PBEsol gives ScIn2N3 (Immm) a hole mass (harmonic mean over directions) of 0.427 m_e, a shear modulus (Hill average) of 105.2 GPa, a Young's modulus (Hill average) of 266.2 GPa, a Poisson's ratio (Hill average) of 0.265 and a longitudinal speed of sound in a polycrystal of 6.747 km/s. r²SCAN predicts that Fe2Co5Ni3 (P3m1, no. 156) has a density of states within about 0.4 eV of the Fermi level of 0.902 states/eV per atom, a spin polarisation near the Fermi level of -71.19 % and a largest spin moment on one atom of 2.709 μB. r²SCAN predicts that a (1 1 0) slab of Mg2AuAg (Fm-3m, no. 225) (t_film = 13.8 Å) has a density of states within about 0.2 eV of the Fermi level of 0.322 states/eV per atom. LDA (VWN) predicts that CoPd2Pt2Ni4 (Imm2) has a net magnetic moment of 0.66 μB/atom. WC predicts that the (010) surface of AgCdGaTe3 (Cm) (8.9 Å film) has an ionization energy of 5.05 eV. r²SCAN predicts that Se substituting for S in Ag2HgGeSTe3 (Cm) (1 in 4) has a lattice constant a of 8.917 Å, a lattice constant b of 8.834 Å, a lattice constant c of 7.489 Å, a mean distance from the doped site to its 3 nearest neighbours of 2.531 Å and a change in volume per atom of 0.726 %. PBEsol predicts that Nb_Mo⁰ (site 4 of 4) in NbMo15 (Pm-3m, no. 221) (32 atoms per supercell) has a density of states within about 0.4 eV of the Fermi level of 0.577 states/eV per atom. r²SCAN gives WRh5 (P-62m, no. 189) a density of states within about 0.4 eV of the Fermi level of 0.995 states/eV per atom. r²SCAN predicts that a (10-10) slab of ReO3 (P6/mmm, no. 191) (t_film = 12.3 Å) has a work function of 6.67 eV. As measured, ReO3 (Pm-3m) has a work function of 6.75 eV (polycrystalline thin film). PBEsol predicts that the (110) surface of Ir2NiGe4 (C2/m) (10.1 Å film) has a surface energy of 1.55 J/m2. PBEsol gives a (11-20) slab of PbGeTeO6 (P312, no. 149) (t_film = 5.1 Å) a surface energy of 0.77 J/m2. PBEsol gives a (11-20) slab of ScTiSnN (P63mc, no. 186) (t_film = 7.9 Å) a density of states within about 0.2 eV of the Fermi level of 0.591 states/eV per atom.